the gas-phase dissociation SnCl(NH2)3⁻ → SnCl(NH2)2⁻ + NH2 by ωB97M-V//ωB97X-D3(BJ) (remark: not checked against measurements) => dissociation energy D_0 1.13 eV
gas-phase dissociation MoCl2(OEt)⁻ → MoCl2⁻ + OEt by ωB97M-V//ωB97X-D3(BJ) (remark: not checked against measurements; a structure keeps a stray imaginary mode) => dissociation energy D_0 3.17 eV
gas-phase dissociation MoCl5(SMe)⁻ → MoCl4(SMe)⁻ + Cl by ωB97M-V//ωB97X-D3(BJ) (remark: not checked against measurements; far from the other functionals) => dissociation energy D_0 1.62 eV
unimolecular decomposition of the free MoOCl cation to Cl + MoO⁺ by ωB97M-V//ωB97X-D3(BJ) (remark: not checked against measurements; a ground state's spin is unsure) => dissociation energy D_0 4.01 eV
gas-phase dissociation CuCp(CNMe)⁻ → CuCp + CNMe⁻ (as loosely held pieces), CNMe: methyl isocyanide by ωB97M-V//ωB97X-D3(BJ) (remark: not checked against measurements; far from the other functionals; the ion is at best metastable; a dipole-bound anion wouldn't show in this basis) => dissociation energy D_0 2.18 eV
gas-phase dissociation AlH2(SMe)⁻ → AlH2 + SMe⁻ by ωB97M-V//ωB97X-D3(BJ) (remark: not checked against measurements) => dissociation energy D_0 2.42 eV
gas-phase dissociation TiEtCl3⁺ → TiCl3⁺ + C2H5 by ωB97M-V//ωB97X-D3(BJ) (remark: not checked against measurements) => dissociation energy D_0 1.84 eV
gas-phase dissociation AlMeI⁻ → AlI + CH3⁻ by ωB97M-V//ωB97X-D3(BJ) (remark: not checked against measurements) => dissociation energy D_0 3.22 eV
gas-phase dissociation SiH(NHtBu)2⁻ → SiH(NHtBu) + NHtBu⁻ by ωB97M-V//ωB97X-D3(BJ) (remark: not checked against measurements) => dissociation energy D_0 2.73 eV
unimolecular decomposition of the free POF<sub>2</sub> cation to O + PF<sub>2</sub>⁺ by ωB97M-V//ωB97X-D3(BJ) (remark: not checked against measurements) => dissociation energy D_0 3.78 eV
gas-phase dissociation tBuCHO⁺ → CH3C(CH2)(CH3)CHO + H⁺, parent molecule: 2,2-dimethylpropanal by ωB97M-V//ωB97X-D3(BJ) (remark: not checked against measurements) => dissociation energy D_0 8.41 eV
gas-phase reaction Al(SiCl3)Cl2⁻ → AlCl2 + SiCl3⁻ by ωB97M-V//ωB97X-D3(BJ) (remark: not checked against measurements) => dissociation energy D_0 1.79 eV
splitting of WCl<sub>5</sub>(SH)⁺ in vacuum into neutral WCl<sub>5</sub> and the SH cation by ωB97M-V//ωB97X-D3(BJ) (remark: not checked against measurements) => dissociation energy D_0 2.38 eV
cleavage of free MoF<sub>2</sub>Cl<sub>2</sub>⁺ into MoF<sub>2</sub>Cl and Cl with the charge retained on the Cl fragment by ωB97M-V//ωB97X-D3(BJ) (remark: not checked against measurements) => dissociation energy D_0 7.06 eV
unimolecular decomposition RhOF⁻ → O + RhF⁻ in vacuum by ωB97M-V//ωB97X-D3(BJ) (remark: not checked against measurements; a ground state's spin is unsure) => dissociation energy D_0 5.54 eV
gas-phase dissociation IrCp(C4H6)⁺ → Ir(C4H6) + Cp⁺, ligand: butadiene by ωB97M-V//ωB97X-D3(BJ) (remark: not checked against measurements) => dissociation energy D_0 7.05 eV
gas-phase dissociation Si(allyl)(OMe)3⁺ (rearranged) → Si(OMe)3⁺ + allyl by ωB97M-V//ωB97X-D3(BJ) (remark: not checked against measurements) => dissociation energy D_0 1.22 eV
unimolecular decomposition WOCl<sub>2</sub>⁻ → O + WCl<sub>2</sub>⁻ in vacuum by ωB97M-V//ωB97X-D3(BJ) (remark: not checked against measurements; a ground state's spin is unsure) => dissociation energy D_0 7.45 eV
gas-phase dissociation HfCl4(OMe2)⁺ → HfCl3(OMe2)⁺ + Cl by ωB97M-V//ωB97X-D3(BJ) (remark: not checked against measurements) => dissociation energy D_0 0.88 eV
the gas-phase dissociation Htfac⁻ → CH3C(O)CHC(CF2)OH⁻ + F, parent molecule: trifluoroacetylacetone (enol) by ωB97M-V//ωB97X-D3(BJ) (remark: not checked against measurements) => dissociation energy D_0 3.64 eV
gas-phase dissociation Co(NMe2)⁻ → Co + NMe2⁻ by ωB97M-V//ωB97X-D3(BJ) (remark: not checked against measurements) => dissociation energy D_0 2.86 eV
formation of HfO⁺ by gas-phase elimination of atomic H from the rearranged molecular ion Hf(O)H⁺ by ωB97M-V//ωB97X-D3(BJ) (remark: not checked against measurements) => dissociation energy D_0 2.84 eV
gas-phase dissociation PhCN⁻ → C7H4N⁻ (SMILES N#Cc1[c]cccc1) + H, parent molecule: benzonitrile by ωB97M-V//ωB97X-D3(BJ) (remark: not checked against measurements) => dissociation energy D_0 2.99 eV
unimolecular decomposition GeH<sub>2</sub>I<sub>2</sub>⁻ → H + GeHI<sub>2</sub>⁻ in vacuum by ωB97M-V//ωB97X-D3(BJ) (remark: not checked against measurements) => dissociation energy D_0 1.53 eV
gas-phase dissociation GaMe(O2CH)⁻ → GaMe + O2CH⁻ by ωB97M-V//ωB97X-D3(BJ) (remark: not checked against measurements) => dissociation energy D_0 1.31 eV
gas-phase dissociation ZrCl4(py)⁺ → ZrCl4 + pyridine⁺, py: pyridine by ωB97M-V//ωB97X-D3(BJ) (remark: not checked against measurements) => dissociation energy D_0 0.57 eV
the gas-phase dissociation TaF2Cl2⁺ → TaFCl2⁺ + F by ωB97M-V//ωB97X-D3(BJ) (remark: not checked against measurements) => dissociation energy D_0 6.19 eV
gas-phase dissociation PCl2(OtBu)⁻ → PCl(OtBu) + Cl⁻ by ωB97M-V//ωB97X-D3(BJ) (remark: not checked against measurements) => dissociation energy D_0 0.85 eV
the gas-phase dissociation CoCl2(AsH3)⁻ → CoCl2⁻ + AsH3 by ωB97M-V//ωB97X-D3(BJ) (remark: not checked against measurements) => dissociation energy D_0 0.06 eV
the gas-phase dissociation [(LiH)2]⁺ → LiH⁺ (as loosely held pieces) + LiH by ωB97M-V//ωB97X-D3(BJ) (remark: not checked against measurements) => dissociation energy D_0 2.53 eV
the gas-phase dissociation CuMe⁺ → Cu + CH3⁺ by ωB97M-V//ωB97X-D3(BJ) (remark: not checked against measurements) => dissociation energy D_0 3.60 eV
gas-phase dissociation SiH2(NCMe)⁻ (in loosely held pieces) → SiH2⁻ + MeCN, NCMe: acetonitrile by ωB97M-V//ωB97X-D3(BJ) (remark: not checked against measurements) => dissociation energy D_0 0.46 eV